DFT results

With DFT (r2SCAN), we obtain for GdRuAl in Cmcm a density of 8.49 g/cm³, an energy above competing phases of 35 meV/atom, a cohesive energy of 5.16 eV/atom and a states at Fermi level of 0.64 per eV per atom. With DFT (r2SCAN), we obtain for NiCu3Be4 in Im-3m a density of 6.34 g/cm³, an energy above competing phases of 16 meV/atom, a cohesive energy of 4.13 eV/atom and a states at Fermi level of 0.32 per eV per atom. Calculations on PtAuAl4 in P4/mmm with DFT (r2SCAN) yield a density of 7.84 g/cm³, an energy above competing phases of -11 meV/atom, a cohesive energy of 4.65 eV/atom and a states at Fermi level of 0.34 per eV per atom. Calculations on LiAlS2 in P4_12_12 with DFT (r2SCAN) yield a density of 1.98 g/cm³, an energy above competing phases of 31 meV/atom and a cohesive energy of 4.21 eV/atom. Calculations on ordered LiSn0.5Ge0.5 in I4/mmm with DFT (r2SCAN) yield a density of 4.70 g/cm³, an energy above competing phases of 41 meV/atom, a cohesive energy of 2.85 eV/atom and a states at Fermi level of 0.29 per eV per atom. Calculations on BN in Immm with r²SCAN+D4 yield a density of 2.98 g/cm³ and an energy above competing phases of 183 meV/atom. When BN (cubic, F-43m) is measured, the density is 3.47 g/cm³ (298 K). With optB86b-vdW, we obtain for Ta2TeSe in P-6m2 a density of 12.19 g/cm³, an energy above competing phases of 444 meV/atom and a states at Fermi level of 0.91 per eV per atom. Calculations on CsNa2BP2 in I4/mmm with rev-vdW-DF2 yield a density of 2.58 g/cm³ and an energy above competing phases of 2 meV/atom. Calculations on Al2BP3O12 in C2 with DFT (r2SCAN) yield a density of 2.10 g/cm³ and a cohesive energy of 5.90 eV/atom. Calculations on HgTaS2 in P-6m2 with vdW-DF-cx yield a density of 8.79 g/cm³, an energy above competing phases of 20 meV/atom and a states at Fermi level of 0.61 per eV per atom. Calculations on TlMg2SbTe4 in R-3m with r²SCAN+rVV10 yield a density of 5.97 g/cm³, an energy above competing phases of 67 meV/atom and a cohesive energy of 2.92 eV/atom. Calculations on Pd2TiIn in Fm-3m with DFT (r2SCAN) yield a density of 9.51 g/cm³, an energy above competing phases of -26 meV/atom, a cohesive energy of 4.44 eV/atom and a states at Fermi level of 0.84 per eV per atom. With r²SCAN+rVV10, we obtain for Cs2NaSc3Hf2S10 in Cm a density of 3.80 g/cm³, an energy above competing phases of 38 meV/atom and a cohesive energy of 5.27 eV/atom. Calculations on Mg3AsH in Pm-3m with DFT (r2SCAN) yield a density of 2.98 g/cm³, a cohesive energy of 2.13 eV/atom and a states at Fermi level of 0.335 per eV per atom. With DFT (r2SCAN), we obtain for PtSiS in P2_1/c a density of 8.40 g/cm³, an energy above competing phases of 17 meV/atom and a cohesive energy of 5.25 eV/atom. With r²SCAN+rVV10, we obtain for Li2BeSe2 in P-4m2 a density of 3.73 g/cm³, an energy above competing phases of 113 meV/atom and a cohesive energy of 3.62 eV/atom. With DFT (r2SCAN), we obtain for Zr2S in P63/mmc a density of 5.81 g/cm³, an energy above competing phases of 21 meV/atom, a cohesive energy of 6.01 eV/atom and a states at Fermi level of 0.36 per eV per atom. With DFT (r2SCAN), we obtain for NaSbBr2F2 in P1 a density of 3.58 g/cm³ and a cohesive energy of 3.15 eV/atom. With DFT (r2SCAN), we obtain for Li2Si3B2O10 in Fdd2 a density of 2.72 g/cm³, an energy above competing phases of 32 meV/atom and a cohesive energy of 6.19 eV/atom. With DFT (r2SCAN), we obtain for cubic elpasolite Rb2NaLuF6 a density of 4.77 g/cm³, an energy above competing phases of -16 meV/atom and a cohesive energy of 4.79 eV/atom. With r²SCAN+rVV10, we obtain for S3Cl2 in C2 a density of 2.01 g/cm³, an energy above competing phases of 53 meV/atom and a cohesive energy of 2.53 eV/atom. With DFT (r2SCAN), we obtain for SiO2 in Fd-3m a density of 1.97 g/cm³, an energy above competing phases of 25 meV/atom and a cohesive energy of 6.45 eV/atom. In experiments on it, the density is 2.2 g/cm³ (β-cristobalite). In experiments on SiO2 (amorphous), the cohesive energy is 1851.5 kJ/mol (298 K, enthalpy of atomisation from thermochemical data). With r²SCAN+rVV10, we obtain for ordered GeI0.5Cl1.5 in Cm a density of 3.21 g/cm³ and a cohesive energy of 3.01 eV/atom. With DFT (r2SCAN), we obtain for ZnV2O6 in Pbcn a density of 4.84 g/cm³, an energy above competing phases of 10 meV/atom and a cohesive energy of 5.42 eV/atom. In the lab, ZnV2O6 (C2) shows a density of 4350 kg/m³. With r²SCAN+rVV10, we obtain for Rb3BP2 in Immm a density of 2.82 g/cm³, an energy above competing phases of 18 meV/atom and a cohesive energy of 3.17 eV/atom. With r²SCAN+U, we obtain for AlUO3 in Pm-3m a density of 9.69 g/cm³ and an energy above competing phases of -12 meV/atom. With DFT (PBEsol), we obtain for Sr2Y5As4 in P-3m1 a density of 4.61 g/cm³ and a states at Fermi level of 0.69 per eV per atom. Calculations on LaScS2 in R-3m with r²SCAN+rVV10 yield a density of 4.88 g/cm³, an energy above competing phases of 40 meV/atom, a cohesive energy of 5.92 eV/atom and a states at Fermi level of 0.45 per eV per atom. With DFT (r2SCAN), we obtain for BaCd2 in Imma a density of 6.30 g/cm³, an energy above competing phases of -43 meV/atom, a cohesive energy of 1.77 eV/atom and a states at Fermi level of 0.61 per eV per atom. Calculations on Mg2RhPd in Fm-3m with DFT (PBEsol) yield a density of 7.16 g/cm³ and a states at Fermi level of 0.26 per eV per atom. Calculations on ZrSiO4 in I4_1/amd with DFT (r2SCAN) yield a density of 4.65 g/cm³ and an energy above competing phases of -39 meV/atom. As measured, it has a density of 4.69 g/cm³ (zircon, single crystal). With DFT (r2SCAN), we obtain for La2CI in R-3m a density of 6.34 g/cm³, a cohesive energy of 5.09 eV/atom and a states at Fermi level of 0.508 per eV per atom.